## α-cristobalite SiO2(101) with 4.9 single silanols per nm², band of the Si-O stretch of O bonded to Ga and Si (mixed with the Ga-O stretch of O bonded to Ga and Si; one mode per cell) at the reacting site before the step Ga-O-H* + HfCl4 → Ga-O-HfCl3* + HCl (earlier: GaMe3 binds at O-H and loses Me as CH4, then H2O replaces the grafted group's Me with OH, releasing CH4 (twice)), 1.6 nm² cell
r²SCAN+rVV10 results
remark: such values missed their lab check in r2SCAN+rVV10
vibrational frequency in the harmonic approximation: 1065 cm⁻¹
harmonic wavenumber with deuterium substituted for hydrogen: 1069 cm⁻¹